O3PbRb2 (Cmc21) was studied in r2SCAN meta-GGA, where its Pugh's ductility index (B/G) equals 2.48, its longitudinal wave speed c_L equals 3.40 km/s, its v_t equals 1.74 km/s, its mean sound speed equals 1.95 km/s, its Debye temperature θ_D equals 213 K and its lower limit of lattice thermal conductivity equals 0.51 W/m·K.

As4GeY5 (I4/m) was studied in r2SCAN meta-GGA (remark: metallic, and in good metals electrons carry most of the heat), where its Pugh's ductility index (B/G) equals 1.76, its longitudinal wave speed c_L equals 5.04 km/s, its v_t equals 2.87 km/s, its mean sound speed equals 3.19 km/s, its Debye temperature θ_D equals 325 K and its lower limit of lattice thermal conductivity equals 0.70 W/m·K.

Within r2SCAN meta-GGA, BLuPt2 (P6222) (remark: metallic, and in good metals electrons carry most of the heat) is found to have a Pugh's ductility index (B/G) of 3.21, a longitudinal wave speed c_L of 4.12 km/s, a v_t of 1.93 km/s, a mean sound speed of 2.18 km/s, a Debye temperature θ_D of 259 K and a lower limit of lattice thermal conductivity of 0.71 W/m·K.

F6K3Ti (P-1) was studied in r²SCAN+U, where its Pugh's ductility index (B/G) equals 4.20, its longitudinal wave speed c_L equals 4.23 km/s, its v_t equals 1.80 km/s, its mean sound speed equals 2.03 km/s, its Debye temperature θ_D equals 236 K and its lower limit of lattice thermal conductivity equals 0.66 W/m·K.

V3WTe7Se (R3m) was studied in r²SCAN+rVV10 (remark: metallic, and in good metals electrons carry most of the heat), where its Pugh's ductility index (B/G) equals 1.62, its longitudinal wave speed c_L equals 3.09 km/s, its v_t equals 1.79 km/s, its mean sound speed equals 1.99 km/s, its Debye temperature θ_D equals 202 K and its lower limit of lattice thermal conductivity equals 0.43 W/m·K.

Lu3Al5O12 (lutetium aluminium garnet) (Ia-3d) was studied in r2SCAN meta-GGA, where its Pugh's ductility index (B/G) equals 1.67, its longitudinal wave speed c_L equals 7.21 km/s, its v_t equals 4.16 km/s, its mean sound speed equals 4.62 km/s, its Debye temperature θ_D equals 627 K and its lower limit of lattice thermal conductivity equals 1.8 W/m·K.

Al3Ni4Ta (R-3m) was studied in r2SCAN meta-GGA (remark: metallic, and in good metals electrons carry most of the heat), where its Pugh's ductility index (B/G) equals 2.70, its longitudinal wave speed c_L equals 5.83 km/s, its v_t equals 2.90 km/s, its mean sound speed equals 3.25 km/s, its Debye temperature θ_D equals 418 K and its lower limit of lattice thermal conductivity equals 1.2 W/m·K.

Nd2Tl (P63/mmc) was studied in r2SCAN meta-GGA (remark: metallic, and in good metals electrons carry most of the heat), where its Pugh's ductility index (B/G) equals 2.37, its longitudinal wave speed c_L equals 2.98 km/s, its v_t equals 1.55 km/s, its mean sound speed equals 1.73 km/s, its Debye temperature θ_D equals 164 K and its lower limit of lattice thermal conductivity equals 0.34 W/m·K.

AlBaSi (P-6m2) was studied in r2SCAN meta-GGA (remark: metallic, and in good metals electrons carry most of the heat), where its Pugh's ductility index (B/G) equals 1.28, its longitudinal wave speed c_L equals 5.27 km/s, its v_t equals 3.26 km/s, its mean sound speed equals 3.60 km/s, its Debye temperature θ_D equals 353 K and its lower limit of lattice thermal conductivity equals 0.71 W/m·K.

Mg8Ni (I4/mmm) was studied in r2SCAN meta-GGA (remark: metallic, and in good metals electrons carry most of the heat), where its Pugh's ductility index (B/G) equals 2.18, its longitudinal wave speed c_L equals 5.50 km/s, its v_t equals 2.93 km/s, its mean sound speed equals 3.27 km/s, its Debye temperature θ_D equals 358 K and its lower limit of lattice thermal conductivity equals 0.85 W/m·K.

Within r2SCAN meta-GGA, CaPd2Al9 (I41/amd) (remark: metallic, and in good metals electrons carry most of the heat) is found to have a Pugh's ductility index (B/G) of 3.09, a longitudinal wave speed c_L of 5.85 km/s, a v_t of 2.78 km/s, a mean sound speed of 3.13 km/s, a Debye temperature θ_D of 362 K and a lower limit of lattice thermal conductivity of 0.96 W/m·K.

Mo3VW (Cmcm) was studied in r2SCAN meta-GGA (remark: metallic, and in good metals electrons carry most of the heat), where its Pugh's ductility index (B/G) equals 2.23, its longitudinal wave speed c_L equals 6.11 km/s, its v_t equals 3.24 km/s, its mean sound speed equals 3.62 km/s, its Debye temperature θ_D equals 435 K and its lower limit of lattice thermal conductivity equals 1.1 W/m·K.

Within r2SCAN meta-GGA, Pd3CuIn2 (P4/mmm) (remark: metallic, and in good metals electrons carry most of the heat) is found to have a Pugh's ductility index (B/G) of 5.75, a longitudinal wave speed c_L of 4.10 km/s, a v_t of 1.54 km/s, a mean sound speed of 1.75 km/s, a Debye temperature θ_D of 207 K and a lower limit of lattice thermal conductivity of 0.63 W/m·K.

BaCuSScTe2 (Cmcm) was studied in r²SCAN+rVV10, where its Pugh's ductility index (B/G) equals 1.64, its longitudinal wave speed c_L equals 4.14 km/s, its v_t equals 2.40 km/s, its mean sound speed equals 2.66 km/s, its Debye temperature θ_D equals 268 K and its lower limit of lattice thermal conductivity equals 0.57 W/m·K.

Within r2SCAN meta-GGA, WO3 (P-421m) is found to have a Pugh's ductility index (B/G) of 1.91, a longitudinal wave speed c_L of 5.91 km/s, a v_t of 3.28 km/s, a mean sound speed of 3.66 km/s, a Debye temperature θ_D of 448 K and a lower limit of lattice thermal conductivity of 1.2 W/m·K. Experiment gives WO3 (phase not stated) a Debye temperature of 380 K (1 to 55 K, calorimetric, heat capacity).

Within r2SCAN meta-GGA, LaMgNO (Pca21) is found to have a Pugh's ductility index (B/G) of 2.40, a longitudinal wave speed c_L of 5.50 km/s, a v_t of 2.85 km/s, a mean sound speed of 3.19 km/s, a Debye temperature θ_D of 379 K and a lower limit of lattice thermal conductivity of 0.99 W/m·K.

Within r2SCAN meta-GGA, As2Pa (P4/nmm) (remark: metallic, and in good metals electrons carry most of the heat) is found to have a Pugh's ductility index (B/G) of 1.83, a longitudinal wave speed c_L of 4.55 km/s, a v_t of 2.55 km/s, a mean sound speed of 2.84 km/s, a Debye temperature θ_D of 303 K and a lower limit of lattice thermal conductivity of 0.69 W/m·K.

Within r2SCAN meta-GGA, LaNb3O12Sr3 (R3) is found to have a Pugh's ductility index (B/G) of 2.05, a longitudinal wave speed c_L of 6.09 km/s, a v_t of 3.31 km/s, a mean sound speed of 3.70 km/s, a Debye temperature θ_D of 464 K and a lower limit of lattice thermal conductivity of 1.3 W/m·K.

Within r²SCAN+rVV10, Mg3HgSe4 (P-43m) is found to have a Pugh's ductility index (B/G) of 3.23, a longitudinal wave speed c_L of 3.97 km/s, a v_t of 1.86 km/s, a mean sound speed of 2.09 km/s, a Debye temperature θ_D of 208 K and a lower limit of lattice thermal conductivity of 0.48 W/m·K.

Within r2SCAN meta-GGA, Br2C4K2N4Pt (P21/c) is found to have a Pugh's ductility index (B/G) of 1.81, a longitudinal wave speed c_L of 2.75 km/s, a v_t of 1.55 km/s, a mean sound speed of 1.72 km/s, a Debye temperature θ_D of 187 K and a lower limit of lattice thermal conductivity of 0.43 W/m·K.

Within r2SCAN meta-GGA, Si4Ti3U2 (P21/c) (remark: metallic, and in good metals electrons carry most of the heat) is found to have a Pugh's ductility index (B/G) of 1.34, a longitudinal wave speed c_L of 5.15 km/s, a v_t of 3.15 km/s, a mean sound speed of 3.47 km/s, a Debye temperature θ_D of 397 K and a lower limit of lattice thermal conductivity of 0.94 W/m·K.

Within r2SCAN meta-GGA, V3WMo4 (P4/mmm) (remark: metallic, and in good metals electrons carry most of the heat) is found to have a Pugh's ductility index (B/G) of 2.66, a longitudinal wave speed c_L of 6.11 km/s, a v_t of 3.06 km/s, a mean sound speed of 3.43 km/s, a Debye temperature θ_D of 417 K and a lower limit of lattice thermal conductivity of 1.1 W/m·K.

Be17Hf2 (P63/mmc) was studied in r2SCAN meta-GGA (remark: metallic, and in good metals electrons carry most of the heat), where its Pugh's ductility index (B/G) equals 0.84, its longitudinal wave speed c_L equals 8.44 km/s, its v_t equals 5.72 km/s, its mean sound speed equals 6.24 km/s, its Debye temperature θ_D equals 886 K and its lower limit of lattice thermal conductivity equals 2.5 W/m·K.

Within r2SCAN meta-GGA, Fe3Pt4Ta2 (C2/m) (remark: metallic, and in good metals electrons carry most of the heat) is found to have a Pugh's ductility index (B/G) of 2.73, a longitudinal wave speed c_L of 4.56 km/s, a v_t of 2.26 km/s, a mean sound speed of 2.54 km/s, a Debye temperature θ_D of 308 K and a lower limit of lattice thermal conductivity of 0.84 W/m·K.